First-principles data

| Crystal | Space group | Case | Theory | Remark | Seebeck coefficient S at T = 900 K and doping concentration 1e+18 cm⁻³ [μV K⁻¹] | Seebeck coefficient S at T = 900 K and doping concentration 1e+19 cm⁻³ [μV K⁻¹] | Seebeck coefficient S at T = 900 K and doping concentration 1e+20 cm⁻³ [μV K⁻¹] | Seebeck coefficient S at T = 900 K and doping concentration 1e+21 cm⁻³ [μV K⁻¹] |
|---|---|---|---|---|---|---|---|---|
| Ge3As2Te6 | R-3m, no. 166 | positive charge carriers (holes) | r2SCAN+SOC | The undoped crystal's own electrons and holes change the coefficient by 10 μV/K or more up to 10¹⁸ per cm³ at 300 K, up to 10¹⁹ at 600 K and up to 10²⁰ at 900 K, and the second set's often at heavier doping and lower temperature too. Those values hang on the gap, and on giving electrons and holes the same relaxation time. r2SCAN usually makes a gap too narrow | 25 | 47 | 173 | 108 |